Computed values

1. Mo₃S₇SnTe [P3m1, no. 156], Sb-for-Mo substitution (site 1 of 3), 8.33% Sb: rVV10 density of states within about 0.4 eV of the Fermi level 0.175 states/eV per atom
2. GaMoTa₂ [P4/mmm, no. 123], Al-for-Ga substitution, 1 in 8: HSE06 density of states within about 0.4 eV of the Fermi level 0.416 states/eV per atom
3. Mo₂RhV₃ [P4/mmm, no. 123], neutral vacancy on the vanadium sublattice (next to 4 Mo, 4 Rh and 6 V), 24-atom cell: r²SCAN density of states within about 0.4 eV of the Fermi level 0.813 states/eV per atom
4. Y3ScO6 [R-3], Ta substituting for Sc (site 2 of 2), 1 in 4: r²SCAN substitution energy 5.09 eV
5. CaLa3Se4 [Cmmm], neutral La vacancy (site 2 of 2), 32-atom cell: GGA-PBEsol density of states within about 0.4 eV of the Fermi level 0.468 states/eV per atom
6. B₁₂Lu (001) [Fm3̄m, no. 225], 3.7 Å film: r²SCAN+rVV10 surface energy 4.02 J/m²
7. Cu₃S₄Sb [Pmn2₁, no. 31], Cr-for-Cu substitution (site 1 of 2), 1 in 12: HSE12s (remark: doubtful: the cell isn't fully relaxed) density of states within about 0.4 eV of the Fermi level 0.190 states/eV per atom
8. PdNi3GeSi [P3m1], (11-20) surface, 4.0 Å film: r²SCAN work function 4.88 eV
9. YScCS [P63mc]: r²SCAN+SOC calculated smallest direct gap 0.725 eV
10. La₂Mg [I4/mmm, no. 139], Y-for-La substitution, 1 in 18: r²SCAN density of states within about 0.4 eV of the Fermi level 1.159 states/eV per atom
11. C₃Hf₅N₃Zr [Amm2, no. 38], S-for-N substitution (next to 5 Hf and 1 Zr), 16.7% S: GGA-PBEsol density of states within about 0.4 eV of the Fermi level 0.229 states/eV per atom
12. NiRuSi₂Sr (100) [I4̄m2, no. 119], 8.0 Å film: v2-sregTM work function 3.87 eV
13. Ag₂PdY₃ [P4/mmm, no. 123]: optB88-vdW density of states within about 0.2 eV of the Fermi level 0.739 states/eV per atom
14. Al₃CuRu₂ [P4/mmm, no. 123], neutral O interstitial defect, 24-atom cell: GGA-PBEsol largest shift of a host atom 0.201 Å
15. Cu₃NbO₈Ta [P1, no. 1]: HSE06 (remark: not the ground state) magnetic moment 0.23 μB per atom
16. MnFe3PdNi5 [Pmm2]: LDA density of states within about 0.4 eV of the Fermi level 1.238 states/eV per atom, spin polarisation near the Fermi level -6.78 %, largest spin moment on one atom 2.549 μB